Computed values

- monoclinic (P21/c) ZrO2 with Si on 6.25% of the cation sites, clamped to the polar phase's (111) plane at -2% biaxial strain, in its own lowest orientation, one quasi-random Zr30Si2O64 cell: r2SCAN (remark: not checked against measurements; the monoclinic phase is strongly distorted) direction-averaged clamped-strain static permittivity 22.0, static out-of-plane κ at fixed strain, long axis ≈55° and twofold axis ≈55° from the film normal, normal within its acute angle 20.2, tr(ε$_∞$)/3 4.74, smallest principal component of the clamped static dielectric tensor 16.7, median principal value of the static relative permittivity tensor, constant strain 21.6, largest principal static relative permittivity ε^S 27.6
- wurtzite gallium nitride, Ga monovacancy complexed with a B-for-Ga substitution, charge -2, spin 1/2, about C1 symmetry, nucleus: Ga with 4 N at 1.94 to 2.00 Å, 3.25 Å from the atom with the most spin: HSE06 (remark: the isotropic part lacks core polarization) A$_{iso}$(⁶⁹Ga) -8.37 MHz, b(⁶⁹Ga) (axial hf term, A∥ = a + 2b) 0.62 MHz